Calculations on YPtAg (space group #63) with r²SCAN yield a states at Fermi level with spin-orbit coupling of 0.37 per eV per atom.

Calculations on Sr6AsN2Cl3 (space group #12) with r2SCAN+rVV10 yield an electron density of states mass of 1.4 m_e, an effective density of conduction states at 300 K of 4.1e+19 per cm³, a distance to the next conduction band of 0.37 eV, a hole mass of 6.5 m_e, a hole density of states mass of 8.0 m_e and an effective density of valence states at 300 K of 5.7e+20 per cm³.

With r²SCAN, we obtain for Y2Ir7 (space group #166) a mean Bader charge (Y) of 1.83 e and a mean Bader charge (Ir) of -0.52 e.

Calculations on Ru2CrSn (space group #225) with r²SCAN yield a largest spin moment within a sphere of 2.57 μB.

With r²SCAN, we obtain for ZrCuGe (space group #129) a bulk modulus of 144 GPa.

Calculations on SrRuVO6 (space group #143) with r²SCAN yield a net moment of 0.00 μB per atom.

Calculations on BaPd (space group Pnma) with r²SCAN yield an electrons per atom (filled shells, Ba 5p) of 6.0, a band centre from the Fermi level (filled shells, Ba 5p) of -13.72 eV, an electrons per atom (filled shells, Pd 4d) of 9.7 and a band centre from the Fermi level (filled shells, Pd 4d) of -2.34 eV.

Calculations on CoMn3O8 (space group #166) with r2SCAN+U+rVV10 yield a mean Bader basin volume (Co) of 6.8 Å³, a mean Bader basin volume (Mn) of 6.7 Å³ and a mean Bader basin volume (O) of 12.1 Å³.